First-principles data

## hexagonal Nb₄InC₃ [P6₃/mmc, hexagonal], [0001] axis strained uniaxially by +0.8%
DFT-PBEsol results
volume: 13.3 Å³/atom

## hexagonal Ca₃Ag₃P₂Bi [P6̄, hexagonal]
DFT-PBEsol results
volume: 21.2 Å³/atom